[r2SCAN+U] CrAsO4 (space group I4_1md, tetragonal): B/G = 1.83, speed of sound (longitudinal) = 8.37 km/s, shear wave velocity = 4.71 km/s, mean sound velocity vm = 5.24 km/s, Debye temperature TD = 734 K, minimum lattice thermal conductivity = 2.2 W/(m K)
[r²SCAN] FrTaN2 (space group I-42d, tetragonal): average volume per atom = 22.1 Å³ per atom
[r²SCAN] SrIrSn2Ge (space group I4mm, tetragonal): electron occupation of the 4s subshell per germanium atom = 1.6, EF-referenced center of mass of the occupied Ge 4s partial DOS = -8.39 eV, electron occupation of the 4p subshell per germanium atom = 3.0, EF-referenced center of mass of the occupied Ge 4p partial DOS = -2.87 eV
[r²SCAN] ZrNb3V8 (space group P3m1, trigonal): electron occupation of the 4d subshell per zirconium atom = 3.2, EF-referenced center of mass of the occupied Zr 4d partial DOS = -1.31 eV, electron occupation of the 4d subshell per niobium atom = 4.3, EF-referenced center of mass of the occupied Nb 4d partial DOS = -1.48 eV, electron occupation of the 3d subshell per vanadium atom = 4.0, EF-referenced center of mass of the occupied V 3d partial DOS = -1.21 eV